Computed values

Formula & Symmetry & Method & Formation energy [eV/atom] & observed \\
\hline
CsEuCl3 & Pm-3m & r²SCAN+rVV10 & -2.62 & - \\
LiTaO3 & R-3c & r²SCAN & -2.93 & LiTaO3 (hexagonal, R3c): formation enthalpy = -1419.2 kJ/mol (298 K) \\
Rb2NaTiF6 & Immm & r²SCAN+U & -3.38 & - \\
KNa2CuO2 & I4mm & r²SCAN & -1.23 & - \\
Li2SrSnS4 & I-42m & r²SCAN & -1.43 & - \\
Sr3LaMnCrO8 & Amm2 & r²SCAN+U & -2.97 & - \\
Y4N2SeS2 & C2/m & r²SCAN & -2.18 & - \\
BaIn2O4 & P21/m & r²SCAN & -2.17 & - \\
Zn2Ni11O13 & Immm & r²SCAN+U & -1.29 & - \\
Ba4AlSbO8 & Cmmm & r²SCAN & -2.78 & - \\
SrAs2O6 & P63/mcm & r²SCAN & -1.93 & - \\
SmMoO4Cl & C2/m & r²SCAN & -2.74 & - \\
Ti3Si & P42/n & r²SCAN & -0.53 & - \\
KCr3S5 & C2/m & r²SCAN & -1.18 & - \\
BaCu2GeSeS3 & P1 & r²SCAN & -0.90 & - \\
Ca5P3H & P63/mcm & r²SCAN & -1.26 & - \\
Ag6MgF8 & R-3 & r²SCAN & -1.67 & - \\
Sr7Zr(BO3)6 & R-3 & r²SCAN & -3.12 & - \\
ErZnGa & P63mc & r²SCAN & -0.67 & - \\
KAuTe & P63/mmc & r²SCAN+rVV10 & -0.73 & - \\
Zn2SiO5 & Imm2 & r²SCAN & -1.87 & - \\
NaS2 & I-42d & r²SCAN & -0.71 & formation enthalpy = -49.2 kcal/mol (298 K) \\
LiU3O8 & Amm2 & r²SCAN+U & -3.35 & - \\
Sc2(CN2)3 & R-3c & r²SCAN & -0.86 & - \\
BiNi2O4 & Fd-3m & r²SCAN & -1.10 & - \\
CuAlSiSe4 & I-4 & r²SCAN & -0.65 & - \\
SrIn & Fdd2 & r²SCAN & -0.56 & - \\
H5As3O10 & P-1 & r²SCAN+rVV10 & -1.20 & H5As3O10 (phase not stated): formation enthalpy = -1.2136 eV/atom (298 K) \\
BaZn3ScGaO7 & P63mc & r²SCAN & -2.40 & - \\
Cu2ZnSiTe2Se2 & Fmm2 & r²SCAN & -0.33 & - \\
double perovskite Ca2MnReO6 & - & r²SCAN+U & -2.59 & - \\
Ca2AgSbO6 & P21/m & r²SCAN & -1.96 & - \\